DFT results

crystal  space group  case  method  result  observed
rhombohedral W2Mo5  R-3m  -  r²SCAN  shear modulus 138 GPa; Young's modulus 356 GPa  -
monoclinic Ba2Cu3VS6  C2/c  -  r²SCAN  magnetic moment 0.00 μB/atom  -
rhombohedral Y3N2  R-3m  (0001)-oriented surface  r²SCAN+D4  surface energy 1.12 J/m2  -
BaTiO3  Amm2  -  evGW0 from r²SCAN  least direct gap by evGW0 4.87 eV  BaTiO3 (P4mm): smallest direct gap = 3.05 eV (298 K, optical absorption)
RbCu2I3  Pnma  -  the study of doping limits (r²SCAN+rVV10, against HSE06's band edges)  n-type doping limit below the conduction-band bottom 2.32 eV; p-type doping limit above the valence-band top 0.15 eV  -
tetragonal Zr2Cu2Si3  P4/nmm  (112)-oriented surface, slab: large  r²SCAN  adsorption energy of H by r2SCAN -0.85 eV  -
orthorhombic HfTi2Ge  Cmcm  (010)-oriented surface  GGA-PBEsol  work function 3.33 eV  -
tetragonal Pb2HfTiO6  I4mm  -  r²SCAN  density 9.15 g/cm³; cohesive energy 6.01 eV/atom  -